Calculated properties

BrCl2Y (C2/m) / HSE06 hybrid DFT / calculated monolayer bandgap E_g: 5.77 eV